DFT results

vdW-DF3-opt2 gives MgAu5Hg2 in I4/mmm a formation energy of -0.2 eV/atom.